First-principles data

amorphous InGaZnO4 (cooled at 270 K/ps), Ga atom (bonded to 5 O; 3.53 Å from the defect) at an O vacancy holding two H (charge 0; as two H on metals; the missing O was bonded to 3 Zn; nearest metals Zn at 1.6 Å, Zn at 2.1 Å, Zn at 2.3 Å, Zn at 3.1 Å and In at 3.7 Å) by HSE06 on r2SCAN geometries (remark: such values missed their lab check; a learned potential made the glass) => quadrupole coupling C_Q of ⁷¹Ga 13.6 MHz